## C6H8CuIN2 (space group P21/c)
r2SCAN+rVV10 results
remark: elastically unstable
density: 2.47 g/cm³

## SrCoCmO$_4$ (space group I4mm, No. 107)
r2SCAN+U results
density: 8.79 g/cm³
net moment: 0.00 μB per formula unit
formation energy with spin-orbit coupling: -2.627 eV/atom

## Sr$_2$P$_2$O$_7$ (space group Pnma, No. 62)
DFT-r2SCAN results
density: 3.65 g/cm³
expt.: Sr2P2O7 (α, Pna21): density 3.65 g/cm³ (X-ray)

## La$_2$Pd$_4$PtSn$_3$ (space group P$\bar{4}$m2, No. 115)
DFT-r2SCAN results
density: 9.50 g/cm³